Simulation summary

## clean copper (111) surface, ordered monolayer of the phosphonic acid C11H23O3P (R-PO(OH)2 → RPO3H* + ½ H2, R = undec-10-enyl), 5.21 × 10¹⁴ molecules/cm², 2 per cell
r²SCAN+rVV10 on rev-vdW-DF2 geometries results
remark: not checked against measurements
SAM formation energy per molecule vs the unfunctionalized surface and gas-phase precursor (negative if exothermic): -2.44 eV
Φ_bare: 4.95 eV

## bare monoclinic HfO2(-111), ordered monolayer of the carboxylic acid C12H24O3 (R-COOH → RCOO* + H*, R = 11-hydroxyundecyl, H* on a surface anion), 4.58 molecules per nm², 2 per cell
rev-vdW-DF2 results
remark: not checked against measurements
SAM formation energy per molecule vs the unfunctionalized surface and gas-phase precursor (negative if exothermic): -3.01 eV
grafting energy per unit area from the vapour onto the ungrafted surface (negative = favourable): -13.8 eV/nm²

## hydroxylated α-cristobalite SiO₂(101) with 4.9 OH/nm² as single silanols, ordered monolayer of the aminosilane C15H35NOSi (O-H* + R-SiMe2(NMe2) → O-SiMe2R* + HNMe2, R = 11-hydroxyundecyl), 2.45 × 10¹⁴ molecules/cm², 2 per cell
rev-vdW-DF2 results
remark: not checked against measurements
SAM formation energy per molecule vs the unfunctionalized surface and gas-phase precursor (negative if exothermic): -1.52 eV
grafting energy per unit area from the vapour onto the ungrafted surface (negative = favourable): -3.7 eV/nm²

## clean (0001) facet of α-phase Al₂O₃, ordered monolayer of the phosphonic acid C12H27O3P (R-PO(OH)2 → RPO3H* + H*, R = dodecyl, H* on a surface anion), 3.41 × 10¹⁴ molecules/cm², 2 per cell
optB88-vdW on rev-vdW-DF2 geometries results
remark: not checked against measurements; protons moved, so the layer isn't quite the equation's product; includes a rearrangement of the surface
SAM formation energy per molecule vs the unfunctionalized surface and gas-phase precursor (negative if exothermic): -5.09 eV

## bare Ru(0001), ordered monolayer of the phosphonic acid C4H11O3P (R-PO(OH)2 → RPO3* + H2, R = butyl), 3.17 molecules per nm², 1 per cell
rev-vdW-DF2 results
remark: not checked against measurements
SAM formation energy per molecule vs the unfunctionalized surface and gas-phase precursor (negative if exothermic): -2.18 eV
grafting energy per unit area from the vapour onto the ungrafted surface (negative = favourable): -6.9 eV/nm²
Φ_bare: 5.38 eV

## pristine Cu₂O(111), ordered monolayer of the phosphonic acid C18H39O3P (R-PO(OH)2 → RPO3H* + H*, R = octadecyl, H* on a surface anion), 4.84 × 10¹⁴ molecules/cm², 3 per cell
BEEF-vdW on rev-vdW-DF2 geometries results
remark: not checked against measurements; a non-stoichiometric surface may be more stable; not every molecule is bonded to the surface; protons moved, so the layer isn't quite the equation's product; includes a rearrangement of the surface
SAM formation energy per molecule vs the unfunctionalized surface and gas-phase precursor (negative if exothermic): -2.62 eV

## bare Mo(110), ordered monolayer of the thiol C12H26S (R-SH → RS* + ½ H2, R = dodecyl), 4.77 molecules per nm², 1 per cell
BEEF-vdW on rev-vdW-DF2 geometries results
remark: not checked against measurements
SAM formation energy per molecule vs the unfunctionalized surface and gas-phase precursor (negative if exothermic): -2.91 eV
Φ_bare: 4.79 eV

## clean tungsten (110) surface, ordered monolayer of the amine C10H6F17N (R-NH2 → RNH2*, R = 1H,1H,2H,2H-perfluorodecyl), 3.54 × 10¹⁴ molecules/cm², 1 per cell
rev-vdW-DF2 results
remark: not checked against measurements
SAM formation energy per molecule vs the unfunctionalized surface and gas-phase precursor (negative if exothermic): -1.88 eV
grafting energy per unit area from the vapour onto the ungrafted surface (negative = favourable): -6.6 eV/nm²
Φ_bare: 5.07 eV

## clean cobalt (0001) surface, ordered monolayer of the carboxylic acid C13H26O2 (R-COOH → RCOO* + ½ H2, R = dodecyl), 4.76 × 10¹⁴ molecules/cm², 1 per cell
rev-vdW-DF2 results
remark: not checked against measurements
SAM formation energy per molecule vs the unfunctionalized surface and gas-phase precursor (negative if exothermic): -1.98 eV
grafting energy per unit area from the vapour onto the ungrafted surface (negative = favourable): -9.4 eV/nm²
Φ_bare: 5.23 eV

## bare anatase TiO₂(101) slab, ordered monolayer of the amine C10H6F17N (R-NH2 → RNH2*, R = 1H,1H,2H,2H-perfluorodecyl), 2.07 × 10¹⁴ molecules/cm², 2 per cell
BEEF-vdW on rev-vdW-DF2 geometries results
remark: not checked against measurements
SAM formation energy per molecule vs the unfunctionalized surface and gas-phase precursor (negative if exothermic): -1.81 eV